[HSE06] PbCdSn2Te2Se2 (Pmmm, #47) (remark: doubtful: it includes the strain energy of another functional's geometry): PbCdSn2Se4–PbCdSn2Te4 mixing energy (Pmmm endmembers as reference) = 40.85 meV/atom